Calculated properties

Task: estimate the RPBE ΔSCF on r2SCAN+rVV10 geometries result for a surface Ru atom (bonded to H and 9 Ru, and to Si of the adsorbate; 1.2 Å below the adsorbate-free surface's top heavy atom) beside intact adsorbed SiH3(NiPr2) on Ru(0001), with a quarter layer of O in hcp hollows (2×2) (coverage 0.99 per nm²) (remark: its lab check passed, but had no case like this; at best metastable, as a reacted form is lower).
Answer: Ru 3d5/2 XPS peak position on a Fermi-referenced binding-energy scale calibrated with one measured line 279.63 eV and ΔBE(Ru 3d5/2) vs. the substrate peak -0.37 eV

Task: estimate the PBEsol ΔSCF on r2SCAN+rVV10 geometries result for a surface Ru atom (bonded to 6 Al and 4 Ru, and to Cl of the adsorbate; 0.1 Å above the adsorbate-free surface's top heavy atom; one of 4 alike) beside intact adsorbed Si2Cl6 on bare RuAl(110) (coverage 1.00 per nm²) (remark: its lab check passed, but had no case like this; its calibration, in a metal, may not carry over; at best metastable, as a reacted form is lower).
Answer: Ru 3d5/2 XPS peak position on a Fermi-referenced binding-energy scale calibrated with one measured line 278.72 eV